DFT results

Compound & Case & Theory & Remark & Result \\
\hline
orthorhombic Pca2₁ HfO2 with Zr on 50% of cation sites, the dopants ordered in consecutive neighbouring cation planes perpendicular to the polar phase's a axis & uniform P → −P switching, polar ↔ spacer layer conversion, unstressed Hf16Zr16O64 cell & r²SCAN & not checked against measurements; another path to the same state is lower & ferroelectric switching barrier 70.8 meV per formula unit \\
wurtzite-structure Al0.83Sc0.17N with 50% of its cation sites occupied by Ga & unstressed, one Ga24Al16Sc8N48 SQS, uniform polarity inversion across the flat-layer hexagonal state & HSE06 on r²SCAN+rVV10 geometries & not checked against measurements & ferroelectric switching barrier 288.0 meV per formula unit \\
wurtzite Al0.75Sc0.25N with B on 12.5% of the cation sites & stress-free, one quasi-random Al30Sc12B6N48 cell, uniform polarization reversal through the layered hexagonal structure & GGA-PBEsol & not checked against measurements & ferroelectric switching barrier 151.4 meV per formula unit; relative energy of the reversed state (initial state = 0, dopants not redistributed) 12.0 meV per formula unit \\
wurtzite-structure GaN with 16.7% of its cation sites occupied by Y & uniform switching path through layered-hexagonal, (0001) film, ε_biax = +1%, one quasirandom Ga40Y8N48 cell & HSE06 on r²SCAN+rVV10 geometries & not checked against measurements & ferroelectric switching barrier 404.8 meV per formula unit \\
polar orthorhombic (Pca21) HfO2 with Ca on 3.12% of the cation sites and compensating vacancies on 1.56% of the O sites & (001) film at 0% biaxial strain, one quasi-random Hf31CaO63 cell, uniform polarization reversal through the tetragonal structure & r²SCAN+rVV10 & not checked against measurements & ferroelectric switching barrier 69.0 meV per formula unit; relative energy of the reversed state (initial state = 0, dopants not redistributed) 17.2 meV per formula unit; switched charge density along c divided by two (Ps) 49.5 μC/cm2 \\
ZrO2 (polar orthorhombic, No. 29) doped with La and Ta on 12.5% and 12.5% of the cation sites respectively & 0 GPa, one Zr24La4Ta4O64 quasirandom supercell, spatially uniform +P to −P switching, tetragonal pathway & r²SCAN & not checked against measurements; the polar phase is strongly distorted & ferroelectric switching barrier 23.1 meV per formula unit; relative energy of the reversed state (initial state = 0, dopants not redistributed) 3.8 meV per formula unit; switched charge density along c divided by two (Ps) 33.4 μC/cm2 \\
polar o-Hf0.5Zr0.5O2 with 6.25% of the cations replaced by Zn and 3.12% of the O sites left vacant as compensation & stress-free, one SQS (Hf15Zr15Zn2O62), homogeneous switching, polar layers become spacers and spacers become polar & HSE06 on r²SCAN+rVV10 geometries & not checked against measurements & ferroelectric switching barrier 49.1 meV per formula unit \\
HfO2 (polar orthorhombic, No. 29) doped with Lu and Ta on 6.25% and 6.25% of the cation sites respectively & stress-free, single Hf28Lu2Ta2O64 special quasirandom structure, lowest-barrier path found without constraints for polarization reversal in 32 formula units & r²SCAN+rVV10 & not checked against measurements & ferroelectric switching barrier 59.4 meV per formula unit \\
polar orthorhombic (Pca21) HfO2 with Ti on 6.25% of the cation sites & (001)-oriented film at -3% epitaxial strain, biaxial, one Hf30Ti2O64 special quasirandom structure, uniform switching in which polar layers become spacers and vice versa & r²SCAN+rVV10 & not checked against measurements & ferroelectric switching barrier 95.9 meV per formula unit; relative energy of the reversed state (initial state = 0, dopants not redistributed) 0.0 meV per formula unit; switched charge density along c divided by two (Ps) 65.1 μC/cm2 \\
wz-AlN & film orientation (0001), -3% biaxial strain, lowest unconstrained path located for switching 48 formula units & GGA-PBEsol & not checked against measurements & ferroelectric switching barrier 108.6 meV per formula unit \\
wz-GaN:Mg,Hf with 12.5% Mg and 12.5% Hf as percentages of all cation sites & unstressed, one Ga36Mg6Hf6N48 SQS, uniform polarity inversion across the flat-layer hexagonal state & GGA-PBEsol & not checked against measurements & ferroelectric switching barrier 259.7 meV per formula unit; relative energy of the reversed state (initial state = 0, dopants not redistributed) -2.3 meV per formula unit; switched charge density along c divided by two (Ps) 123.1 μC/cm2 \\
polar o-Hf0.5Zr0.5O2 with 18.8% of the cations replaced by Ga and 4.69% of the O sites left vacant as compensation & stress-free, single Hf13Zr13Ga6O61 special quasirandom structure, collective polarization reversal through the Pbcm intermediate with oxygen crossing the cation planes & r²SCAN+rVV10 & not checked against measurements & ferroelectric switching barrier 155.0 meV per formula unit; relative energy of the reversed state (initial state = 0, dopants not redistributed) -0.9 meV per formula unit; switched charge density along c divided by two (Ps) 84.6 μC/cm2 \\
polar orthorhombic (Pca21) ZrO2 with Mo on 6.25% of the cation sites and compensating vacancies on 3.12% of the cation sites & stress-free, one quasi-random Zr29Mo2O64 cell, lowest unconstrained path found for polarization reversal in 32 formula units & r²SCAN & not checked against measurements & ferroelectric switching barrier 16.6 meV per formula unit \\
polar orthorhombic (Pca21) ZrO2 with Ti on 18.8% of the cation sites & stress-free, one quasi-random Zr26Ti6O64 cell, lowest unconstrained path found for polarization reversal in 32 formula units & HSE06 on r²SCAN+rVV10 geometries & not checked against measurements; the saddle is unconfirmed; may be too low & ferroelectric switching barrier 8.8 meV per formula unit \\
polar orthorhombic HfO2 (space group Pca2₁) & (111) film, ε_biax = 0%, homogeneous ferroelectric switching with a tetragonal intermediate structure & r²SCAN & not checked against measurements & ferroelectric switching barrier 85.0 meV per formula unit; switched charge density along c divided by two (Ps) 52.1 μC/cm2 \\
polar o-HfO2 with 12.5% of the cations replaced by Y and 3.12% of the O sites left vacant as compensation & stress-free, single Hf28Y4O62 special quasirandom structure, collective polarization reversal through the Pbcm intermediate with oxygen crossing the cation planes & DFT-LDA & not checked against measurements & ferroelectric switching barrier 177.4 meV per formula unit; relative energy of the reversed state (initial state = 0, dopants not redistributed) 20.1 meV per formula unit; switched charge density along c divided by two (Ps) 70.9 μC/cm2 \\
wz-AlN:Ca,Ta with 16.7% Ca and 8.33% Ta as percentages of all cation sites & unstressed, one Al36Ca8Ta4N48 SQS, uniform polarity inversion across the flat-layer hexagonal state & r²SCAN & not checked against measurements & ferroelectric switching barrier 215.8 meV per formula unit; relative energy of the reversed state (initial state = 0, dopants not redistributed) 19.7 meV per formula unit; switched charge density along c divided by two (Ps) 122.4 μC/cm2 \\
HfO2 (polar orthorhombic, No. 29) doped with Al and Nb on 12.5% and 12.5% of the cation sites respectively & stress-free, single Hf24Al4Nb4O64 special quasirandom structure, collective polarization reversal through the Pbcm intermediate with oxygen crossing the cation planes & DFT-LDA & not checked against measurements & ferroelectric switching barrier 136.0 meV per formula unit; relative energy of the reversed state (initial state = 0, dopants not redistributed) 3.7 meV per formula unit; switched charge density along c divided by two (Ps) 77.2 μC/cm2 \\
polar orthorhombic (Pca21) HfO2 with Ce on 12.5% of the cation sites & stress-free, one quasi-random Hf28Ce4O64 cell, uniform polarization reversal through the tetragonal structure & r²SCAN+rVV10 & not checked against measurements & ferroelectric switching barrier 60.5 meV per formula unit; relative energy of the reversed state (initial state = 0, dopants not redistributed) 3.5 meV per formula unit; switched charge density along c divided by two (Ps) 48.9 μC/cm2 \\
Ca-substituted wurtzite Al0.67Sc0.33N, 6.25% on cation sites, with 2.08% of N sites vacant to compensate & unstressed, one Al29Sc16Ca3N47 SQS, uniform polarity inversion across the flat-layer hexagonal state & DFT-LDA & not checked against measurements & ferroelectric switching barrier 41.4 meV per formula unit; relative energy of the reversed state (initial state = 0, dopants not redistributed) 23.3 meV per formula unit; switched charge density along c divided by two (Ps) 90.6 μC/cm2 \\